Simulation summary

DFT (r2SCAN) run on Ni at the (11-22)[1-100] symmetric tilt grain boundary in hcp Ru, substituting for Ru, 4.23 solute atoms per nm² finished: minimum Ni–Ru separation = 2.48 Å, QTAIM (Bader) atomic charge of the Ni solute = 0.01 e, Δδ_n (normal expansion, relative to clean GB) = -0.07 Å